We ran RPBE on r2SCAN geometries on a Re-for-Al substitution in cubic AuAl2 (purple gold) [Fm-3m, no. 225] (remark: not checked against measurements; a moment differs between the k-meshes) and found that its solution energy of Re relative to bulk Re and bulk Al is 3.30 eV.
We ran PBEsol on r2SCAN geometries on Sb on Ti's site in Ti2N [P42/mnm] (rich limits set by the pure elements or spontaneous vacancies, ignoring other compounds) (remark: not checked against measurements; may not be converged with the cell's size) and found that its solution energy of Sb under Ti-rich conditions, relative to bulk Sb is 4.28 eV and its solution energy of Sb under N-rich conditions, relative to bulk Sb is 2.07 eV.
When the V_Al–N complex in cubic Ni3Al (trinickel aluminide) [Pm-3m, no. 221] (5-fold Ni-coordinated N, single Ni-on-Al antisite, vacancy formation counted, reference NH3 minus H2 for N, pure Al for the removed atom) is calculated with RPBE on rescaled r2SCAN geometries (remark: not checked against measurements; run without spin, though r2SCAN would give the crystal moments), the heat of solution without zero-point correction is 4.09 eV and the energy of dissolution (r2SCAN ZPVE included) is 3.70 eV.
When F bound to a monovacancy in hexagonal Re (rhenium) [P63/mmc, no. 194] (relative to the vacancy-free host, F adjacent to 3 Re, HF as F source and H2 as by-product) is calculated with r2SCAN+rVV10 on rescaled r2SCAN geometries (remark: not checked against measurements), the heat of solution without zero-point correction is 4.33 eV and the energy of dissolution (r2SCAN ZPVE included) is 4.27 eV.